| Crystal | Space group | Functional | Computed largest spacing between adjacent energy levels near the Fermi level [eV] | Computed E_gap (HOMO-LUMO) [eV] |
|---|---|---|---|---|
| bismuth molybdenum oxide Bi₆MoO₁₂ | No. 148 | r2SCAN | 2.024 | 2.024 |